First-principles data

| Compound | Symmetry | System | Functional | Result |
|---|---|---|---|---|
| Si2C3 | C2/m | +2% uniaxial strain along [100], other dimensions held | B1WC | theoretical band gap 2.02 eV |
| WGe<sub>2</sub> | #62 | - | PBEsol | reflectance at 589 nm 46.84 %; refractive index at 589 nm 4.995; refractive index at 193 nm 1.853; extinction coefficient at 193 nm 3.553 |